decomposition of adsorbed HCOOH to adsorbed HCO and adsorbed OH on the Ru(10-15) surface by harmonic transition-state theory on optB88-vdW//rev-vdW-DF2 (remark: the same calculation in rev-vdW-DF2 missed its lab check on barriers) => log10 of the forward rate coefficient in s⁻¹ at 200 °C 9.5, log10 of the forward rate coefficient in s⁻¹ at 300 °C 10.2, log10 of the forward rate coefficient in s⁻¹ at 400 °C 10.7, log10 of the reverse reaction rate per site in s⁻¹ at unit coverages and 300 °C 0.8, log10 of the reactive sticking probability at 300 °C 0.0
the reaction CH2NH2* → CH2* + NH2* on Al-terminated Al3Ti(110) by harmonic transition-state theory on optB88-vdW//rev-vdW-DF2 (remark: the same calculation in rev-vdW-DF2 missed its lab check on barriers) => log10 of the forward rate coefficient in s⁻¹ at 200 °C 1.7, log10 of the forward rate coefficient in s⁻¹ at 300 °C 3.8, log10 of the forward rate coefficient in s⁻¹ at 400 °C 5.3, log10 of the reverse reaction rate per site in s⁻¹ at unit coverages and 300 °C -4.7
dissociation of adsorbed POF3 into adsorbed PF2O and F on Mo(110) by harmonic transition-state theory on rev-vdW-DF2 (remark: this method missed its lab check on barriers) => log10 of the forward rate coefficient in s⁻¹ at 200 °C 12.7, log10 of the forward rate coefficient in s⁻¹ at 300 °C 12.7, log10 of the forward rate coefficient in s⁻¹ at 400 °C 12.7, log10 of the reverse reaction rate per site in s⁻¹ at unit coverages and 300 °C -0.3, log10 of the reactive sticking probability at 300 °C 0.0
N(CH3)2_ad → CH3NCH2_ad + H_ad on RhSi(011) (MnP-type, Si-terminated, axes b < a < c) by harmonic transition-state theory on r2SCAN+rVV10//rev-vdW-DF2 (remark: the same calculation in rev-vdW-DF2 missed its lab check on barriers) => log10 of the forward rate coefficient in s⁻¹ at 200 °C 4.3, log10 of the forward rate coefficient in s⁻¹ at 300 °C 5.7, log10 of the forward rate coefficient in s⁻¹ at 400 °C 6.7, log10 of the reverse reaction rate per site in s⁻¹ at unit coverages and 300 °C 9.9
fragmentation of adsorbed CHNH into CH and NH adspecies on Si-terminated t-WSi2(112) by harmonic transition-state theory on r2SCAN+rVV10//rev-vdW-DF2 (remark: the same calculation in rev-vdW-DF2 missed its lab check on barriers; the surface itself rearranges) => log10 of the forward rate coefficient in s⁻¹ at 200 °C 4.6, log10 of the forward rate coefficient in s⁻¹ at 300 °C 6.1, log10 of the forward rate coefficient in s⁻¹ at 400 °C 7.1, log10 of the reverse reaction rate per site in s⁻¹ at unit coverages and 300 °C -4.8
the reaction HCOOH* → HCO* + OH* on Ir(211) by harmonic transition-state theory on RPBE//rev-vdW-DF2 => log10 of the forward rate coefficient in s⁻¹ at 200 °C 4.6, log10 of the forward rate coefficient in s⁻¹ at 300 °C 5.9, log10 of the forward rate coefficient in s⁻¹ at 400 °C 6.8, log10 of the reverse reaction rate per site in s⁻¹ at unit coverages and 300 °C -0.8, log10 of the reactive sticking probability at 300 °C -6.8
cyclo[CH2CH2CH2CH2CH2](a) → cyclo[CH2CH2CH2CH2CH](a) + H(a) step on a NbSi2(10-12) slab with Si termination by harmonic transition-state theory on r2SCAN+rVV10//rev-vdW-DF2 (remark: the same calculation in rev-vdW-DF2 missed its lab check on barriers) => log10 of the forward rate coefficient in s⁻¹ at 200 °C 0.4, log10 of the forward rate coefficient in s⁻¹ at 300 °C 2.3, log10 of the forward rate coefficient in s⁻¹ at 400 °C 3.7, log10 of the reverse reaction rate per site in s⁻¹ at unit coverages and 300 °C -1.7, log10 of the reactive sticking probability at 300 °C -9.8
SiClCH2CHCH2* → SiCH2CHCH2* + Cl* on the Si-terminated CoSi2(111) surface by harmonic transition-state theory on RPBE//rev-vdW-DF2 (remark: the saddle has no imaginary mode on a rigid slab) => log10 of the forward rate coefficient in s⁻¹ at 200 °C 4.0, log10 of the forward rate coefficient in s⁻¹ at 300 °C 5.6, log10 of the forward rate coefficient in s⁻¹ at 400 °C 6.8, log10 of the reverse reaction rate per site in s⁻¹ at unit coverages and 300 °C 3.2
Zn(C2H5)(hfac)* dissociation to Zn(C2H5)* + hfac* on the (111) face of rhodium, hfac: hexafluoroacetylacetonate by harmonic transition-state theory on rev-vdW-DF2 (remark: this method missed its lab check on barriers) => log10 of the forward rate coefficient in s⁻¹ at 200 °C 10.9, log10 of the forward rate coefficient in s⁻¹ at 300 °C 11.3, log10 of the forward rate coefficient in s⁻¹ at 400 °C 11.5, log10 of the reverse reaction rate per site in s⁻¹ at unit coverages and 300 °C 11.5, log10 of the reactive sticking probability at 300 °C 0.0
SiBr3I* → SiBr2I* + Br* on the Si-terminated TaSi2(10-12) surface by harmonic transition-state theory on optB88-vdW//rev-vdW-DF2 (remark: the same calculation in rev-vdW-DF2 missed its lab check on barriers) => log10 of the forward rate coefficient in s⁻¹ at 200 °C 8.7, log10 of the forward rate coefficient in s⁻¹ at 300 °C 9.4, log10 of the forward rate coefficient in s⁻¹ at 400 °C 9.8, log10 of the reverse reaction rate per site in s⁻¹ at unit coverages and 300 °C -3.4, log10 of the reactive sticking probability at 300 °C -2.5
the reaction CH3C(CH3)N* → CH3C(CH2)N* + H* on Si-terminated hexagonal MoSi2(10-11) by harmonic transition-state theory on RPBE//rev-vdW-DF2 => log10 of the forward rate coefficient in s⁻¹ at 200 °C -0.7, log10 of the forward rate coefficient in s⁻¹ at 300 °C 1.6, log10 of the forward rate coefficient in s⁻¹ at 400 °C 3.2, log10 of the reverse reaction rate per site in s⁻¹ at unit coverages and 300 °C 4.8
decomposition of chemisorbed or physisorbed CHNH to surface-bound HCN and H on Al/Ir-terminated IrAl(110) by harmonic transition-state theory on r2SCAN+rVV10//rev-vdW-DF2 (remark: the same calculation in rev-vdW-DF2 missed its lab check on barriers) => log10 of the forward rate coefficient in s⁻¹ at 200 °C -1.3, log10 of the forward rate coefficient in s⁻¹ at 300 °C 1.3, log10 of the forward rate coefficient in s⁻¹ at 400 °C 3.2, log10 of the reverse reaction rate per site in s⁻¹ at unit coverages and 300 °C 0.6